Calculated properties

Q: What does r2SCAN meta-GGA give for Ba2MnAlN3 (P-1, no. 2)?
A: The net magnetic moment μ is 0.0 Bohr magnetons per atom.

Task: estimate the G₀W₀@HSE06 with spin-orbit coupling result for CdGaBiSe (P63mc) (start: HSE06).
Answer: energy margin of the topological classification (G0W0) 0.60 eV, signed inversion gap at the G0W0 level (negative when bands are inverted) -0.60 eV and persistent inversion energy in the single-shot GW approximation -0.60 eV

Task: estimate the r2SCAN+rVV10 result for Fe4S3 (I4/mmm, no. 139).
Answer: crystallographic density Dx 5.31 g/cm3, energy relative to competing phases 205 meV per atom, crystal binding energy relative to isolated atoms 4.38 eV atom⁻¹ and density of states at the Fermi energy 0.65 per eV per atom

Task: estimate the r2SCAN meta-GGA result for Y2Mn3Si (R-3m, no. 166).
Answer: net magnetic moment μ 0.0 Bohr magnetons per atom

Task: estimate the r2SCAN+rVV10 result for PdCu2Sb2 (P21/m, no. 11).
Answer: formation energy from the elements -0.1 eV atom⁻¹

Task: estimate the r2SCAN meta-GGA result for Li2MgCdHfO5 (C2).
Answer: mean atomic volume 11 Å³/atom

Task: estimate the r2SCAN+U result for MnPoO3 (Pnma, no. 62).
Answer: bulk modulus B0 109 GPa

Task: estimate the r2SCAN+rVV10 result for WSb2Se5 (P312).
Answer: formation energy from the elements -0.4 eV atom⁻¹

Task: estimate the r2SCAN meta-GGA result for GaTi3N4 (R-3m, no. 166).
Answer: crystallographic density Dx 5.53 g/cm3, energy relative to competing phases 222 meV per atom, crystal binding energy relative to isolated atoms 5.90 eV atom⁻¹ and density of states at the Fermi energy 0.35 per eV per atom

Q: What does r2SCAN+rVV10 give for BiCuInSe4 (C2/m, no. 12)?
A: The net magnetic moment μ is 0.0 Bohr magnetons per atom.

Task: estimate the r2SCAN+U+rVV10 result for MnSnVO6 (Pbcn, no. 60) (remark: the magnetic order is undecided).
Answer: maximum local magnetic moment 4.03 μB and E(lowest non-FM order) − E(FM) 0.0 meV per magnetic atom

In experiments on Co2N (Pnnm), the density is 7.66 g/cm³ (X-ray density).
Q: What does r2SCAN meta-GGA give for Co2N (Cmmm, no. 65)?
A: The crystallographic density Dx is 7.72 g/cm3, the energy relative to competing phases is 183 meV per atom, the crystal binding energy relative to isolated atoms is 4.57 eV atom⁻¹ and the density of states at the Fermi energy is 0.59 per eV per atom.

Task: estimate the r2SCAN+U result for MnTcO3 (Pnma).
Answer: formation energy from the elements -1.9 eV atom⁻¹

Task: estimate the r2SCAN+rVV10 result for Ag2CuPO4 (P-1, no. 2).
Answer: mean atomic volume 13 Å³/atom

Task: estimate the r2SCAN meta-GGA result for Mn2CoGa (P42/mnm, no. 136).
Answer: bulk modulus B0 114 GPa

Task: estimate the PBEsol+DMFT at 300 K with a fixed double counting, paramagnetic result for Ru2VSi (Fm-3m, no. 225) (double counting: fixed, bands: pbesol, kelvin: 300).
Answer: calculated paramagnetic-phase band gap from dynamical mean-field theory 0.0 eV, DMFT mass renormalization 1.92, Sommerfeld coefficient γ per formula unit from DMFT 16.8 mJ/(mol K²), max. long-lived local moment mz (DMFT, PM phase) 0.56 μB and maximum root-mean-square z component of the instantaneous local moment in DMFT 1.92 μB